Simulation summary

Compound & Symmetry & Case & Method & Remark & Formation energy [eV] \\
\hline
As1 Ga5 N4 & R3m & V_Ga⁰ center (site 5 of 5), relative to the pure elements, supercell of 30 atoms & PBEsol & doubtful: it relaxed to a cell whose proportions differ from the given one's by over 8% & 3.51 \\
As1 Ca2 Rh3 & R-3m & V_Rh⁰ center, relative to the pure elements, supercell of 24 atoms & r²SCAN & - & 1.19 \\
Ni6 P4 Sc1 & P-6m2 & V_Ni⁰ center (4-fold site), relative to the pure elements, supercell of 33 atoms & r²SCAN & - & 0.89 \\
Nb1 Rh3 Ti2 & P4/mmm & Rh_Ti⁰ center, relative to the pure elements, supercell of 24 atoms & r²SCAN & doubtful & 1.07 \\
Pt2 S2 Te4 Zr1 & P3m1 & Te_Zr⁰ center, relative to the pure elements, supercell of 36 atoms & vdW-DF2 & doubtful: it includes the strain energy of another functional's geometry & 4.59 \\
Al1 Pt1 Ta1 & F-43m & Al_Pt⁰ center, relative to the pure elements, supercell of 24 atoms & MACE-MPA-0 (machine-learned potential) & - & 2.96 \\
Au5 Cu6 Ni1 & Cmmm & V_Au⁰ center (site 2 of 3), relative to the pure elements, supercell of 36 atoms & HSE06 & doubtful: it includes the strain energy of another functional's geometry & 1.44 \\
Cd6 S1 Se4 Te1 & Cm & V_Cd⁰ center (site 2 of 6), relative to the pure elements, supercell of 36 atoms & PET-OMAD-S (machine-learned potential) & - & 2.75 \\